Simulation summary

crystal; symmetry; theory; remark; result
LiGdO2; Pnma; HSE06; -; "maximum magnetic moment on an individual atom 6.85 μ_B; saturation magnetisation μ_0M_s 0.00 T; E(lowest non-FM order) − E(FM) -2 meV per magnetic atom"
CsPb; Pm-3m, cubic; PBE; -; "maximum magnetic moment on an individual atom 0.88 μ_B; saturation magnetisation μ_0M_s 0.00 T"
Ag2FeIO6; P2_1/c, monoclinic; r2SCAN; -; "maximum magnetic moment on an individual atom 3.86 μ_B; saturation magnetisation μ_0M_s 0.00 T; E(lowest non-FM order) − E(FM) -48.4 meV per magnetic atom"
MgMnN2; I-42d, tetragonal; r2SCAN; -; "maximum magnetic moment on an individual atom 2.36 μ_B; saturation magnetisation μ_0M_s 0.00 T; unsigned degree of spin polarisation at EF 0.0 %; E(lowest non-FM order) − E(FM) -10.1 meV per magnetic atom"
NeVOF2; P4mm; r2SCAN; -; "maximum magnetic moment on an individual atom 0.72 μ_B; saturation magnetisation μ_0M_s 0.00 T; E(lowest non-FM order) − E(FM) -27 meV per magnetic atom"
WTe2Cl6; P-1; r²SCAN+U+rVV10; the magnetic order is undecided; "maximum magnetic moment on an individual atom 0.61 μ_B; saturation magnetisation μ_0M_s 0.00 T; E(lowest non-FM order) − E(FM) 0.0 meV per magnetic atom"
Rb2NiF5; P4/mmm, tetragonal; r2SCAN; the magnetic order is undecided; "maximum magnetic moment on an individual atom 0.81 μ_B; saturation magnetisation μ_0M_s 0.00 T"
Ba3CoFeO7; Cm, monoclinic; r²SCAN+U; -; "maximum magnetic moment on an individual atom 2.68 μ_B; saturation magnetisation μ_0M_s 0.00 T; E(lowest non-FM order) − E(FM) -1 meV per magnetic atom"